{"formula": "(10-10)-oriented AlN with one Al–OH bond per surface Al and one N–H bond per surface N", "case": "etch step *Al + *OH + HCl(g) + H2O(g) → *Al-Cl + H2O(g) + H2O(g) (HCl turning OH into H2O, with H2O as the proton's relay), periodic slab with a lateral area of 0.93 nm²", "xc": "r2SCAN+rVV10", "remark": "the saddle covers only a later part of the step; the surface is metastable, as it has a lower form", "Al-Cl distance at the transition state (a bond that the reaction forms) [Å]": 2.28, "O-H distance at the transition state (a bond that the reaction forms, shorter of two) [Å]": 0.96, "O-H distance at the transition state (a bond that the reaction forms, longer of two) [Å]": 0.97, "Cl-H distance at the transition state (a bond that the reaction breaks) [Å]": 3.99, "O-H distance at the transition state (a bond that the reaction breaks) [Å]": 2.05, "O-Al distance at the transition state (a bond that the reaction breaks) [Å]": 2.53}